First-principles data

Formula, Space group, System, expt., Functional, Remark, Result
PtBaS₆, P-1, -, -, MS2, doubtful, directional harmonic mean hole mass ⟨1/mh*⟩⁻¹ 1.288 m₀
HgAcO₆I, P312, -, -, r2SCAN meta-GGA, -, unit-cell edge length a 5.644 Å; c lattice constant 5.122 Å; D_calc 7.644 g/cc; ⟨dNN⟩ 2.011 Å; shortest center-to-vertex distance in the Hg coordination polyhedron 2.347 Å; longest Hg bond length in the first coordination shell 2.347 Å
AlScLa₂O₆, R-3, -, -, GGA-PBEsol, -, static dielectric constant 34.0
Te, Cmmm, -, "Te (trigonal): band gap = 0.33 eV (300 K, direct)", HSE06+D3(BJ), -, calculated VBM–CBM gap 0.00 eV
Rb₂Ca₂SbBi, P4mm, -3% uniaxial strain along [100], -, HSE06 hybrid DFT, -, calculated lowest direct bandgap 1.796 eV
TlCdCsF₄, I4mm, -, -, PET-MAD-S 1.6 (machine-learned potential), -, lowest optical-branch frequency at the BZ center (negative for an imaginary mode) -52.87 cm⁻¹
Zn₃MgS₂Se₂, R3m, -, -, r2SCAN meta-GGA, -, "lowest optical-branch frequency at the BZ center (negative for an imaginary mode) 46.04 cm⁻¹; orientationally averaged electronic relative permittivity εr,∞ 5.367; directionally averaged long-wavelength refractive index 2.317; birefringence (ne − no) -0.013"
Rb2Na2MgZn3As4, Fmm2, -, -, DFT-LDA, -, calculated VBM–CBM gap 0.24 eV
Ga₂PbTe₄, Cccm, -, -, r²SCAN+SOC, -, formation energy per atom -0.38 eV per atom
NiCuO₂, C2/m, -, -, PBEsol+SOC, -, net spin moment 0.25 μB/atom
LaAuZn2Sn, Imm2, -, -, optB88-vdW, -, DOS near EF (about ±0.2 eV) 0.366 states/eV per atom
GaNiLa₂, R3m, -, -, HSE06 hybrid DFT, doubtful: it relaxed to a cell whose proportions differ from the given one's by over 8%, formation energy per atom -0.44 eV per atom